Computed values

rev-vdW-DF2 predicts that CH₃CH* dissociation into CH₃* and CH* on Ru(101̄1) (remark: not checked against measurements) has a reaction energy for separately adsorbed reactants and products of -0.94 eV. rev-vdW-DF2 gives the reaction SiH2* → SiH* + H* on Mo(111) (remark: not checked against measurements) a reaction energy for separately adsorbed reactants and products of -0.32 eV. optB88-vdW//rev-vdW-DF2 gives the reaction Rh(Cp)* + O* → Rh* + cyclo[CH(O)CHCHCHCH]* on Rh(111) (remark: this method puts whole depositions too far uphill) a reaction energy for separately adsorbed reactants and products of 1.11 eV. optB88-vdW//rev-vdW-DF2 predicts that the F-transfer step from adsorbed PF₃ to the Ir(111) surface, PF₃* → PF₂* + F* (remark: not checked against measurements) has a reaction energy for separately adsorbed reactants and products of 0.64 eV. rev-vdW-DF2//r2SCAN+rVV10 gives the reaction OH* + iPrOH → OiPr* + H2O (iPrOH = isopropanol) on amorphous SiO2 with 4.1 OH per nm² (1.45 nm² cell) (remark: not checked against measurements; one patch of a glass that a learned potential made; the gaseous product is hardly bound there; the slab has a lower form) a ΔE_rxn (separated reactants → adsorbed products) of -0.14 eV.